MnBiSbO6 (P312); GGA-PBEsol (remark: doubtful); volume: 11.8 Å³/atom
orthorhombic cadmium tin selenide Cd4SnSe5 (Imm2); DD-r2SCANH; calculated smallest direct gap: 2.135 eV